Simulation summary

compound; space group; system; functional; remark; substitution energy E_sub [eV]
monocalcium aluminate (CaAl2O4); P21/m; Rh at the Ca position, 1 in 4; HSE06; -; 6.81
AuIr2Ti2; P4/mbm; Pt at the Ir position, 1 in 12; PBEsol; -; -0.39
Ca8As5Se; I-4; Bi at the As position (site 1 of 2), 1 in 10; HSE06; -; 0.85
PdAg5; Cmmm; Au substituting for Pd, 1 in 6; PBEsol; doubtful; 0.06